Calculated properties

compound; space group; functional; result
MoO6RbSb; Ima2; at 0 K, r2SCAN; "largest clamped Pockels coefficient r 8.09 pm/V; clamped n³r in the best direction 61.8 pm/V; largest clamped n³r over the permittivity along the field 4.05 pm/V"
GeSSe3SnSr; Ama2; at 0 K, r2SCAN; "largest clamped Pockels coefficient r 27.59 pm/V; largest clamped n³r 517.1 pm/V; largest clamped n³r over the permittivity along the field 26.87 pm/V"
K3NbO8; I-42m; at 0 K, r2SCAN+rVV10; "largest clamped Pockels coefficient r 2.34 pm/V; largest clamped n³r 10.4 pm/V; clamped n³r over the permittivity along the field in the best direction 0.72 pm/V"
MgSnP2; P-4m2; at 0 K, r2SCAN; "largest clamped Pockels coefficient r 1.28 pm/V; largest clamped n³r 32.2 pm/V; clamped n³r over the permittivity along the field in the best direction 3.09 pm/V"
Pb2(BO3)I; P321; at 0 K, r2SCAN; "largest clamped Pockels coefficient r 2.68 pm/V; largest clamped n³r 23.4 pm/V; clamped n³r over the permittivity along the field in the best direction 2.29 pm/V"
LiBeB2N3; Cm; at 0 K, r2SCAN; "largest clamped Pockels coefficient r 5.52 pm/V; largest clamped n³r 45.6 pm/V; clamped n³r over the permittivity along the field in the best direction 6.23 pm/V"
Br2Li4S3Ti; Imm2; at 0 K, r2SCAN+rVV10; "largest clamped Pockels coefficient r 22.95 pm/V; clamped n³r in the best direction 344.9 pm/V; largest clamped n³r over the permittivity along the field 13.96 pm/V"
Zn2NCl; I-42d; at 0 K, r2SCAN; "largest clamped Pockels coefficient r 8.02 pm/V; clamped n³r in the best direction 78.0 pm/V; largest clamped n³r over the permittivity along the field 5.60 pm/V"
BaH6IrRb; P4/nmm; at 0 K, the Pockels tensor; "largest clamped Pockels coefficient r 0.00 pm/V; clamped n³r over the permittivity along the field in the best direction 0.00 pm/V; largest clamped n³r 0.00 pm/V"
O4SnW; Cc; at 0 K, r2SCAN; "largest clamped Pockels coefficient r 29.32 pm/V; clamped n³r in the best direction 536.4 pm/V; largest clamped n³r over the permittivity along the field 16.77 pm/V"
AsGaO3; P6_3mc; at 0 K, r2SCAN; "largest clamped Pockels coefficient r 3.31 pm/V; clamped n³r in the best direction 24.1 pm/V; largest clamped n³r over the permittivity along the field 2.24 pm/V"